Calculated properties

Q: What does HSE06 on r²SCAN geometries give for an O atom (bonded to 1 In, 1 Ga and 1 Zn at 1.80 to 2.06 Å) in amorphous InGaZnO4 (defect-free, quenched sample 3) (remark: such values missed their lab check; a learned potential made the glass)?
A: The ¹⁷O quadrupole coupling constant (C_Q) is 5.77 MHz.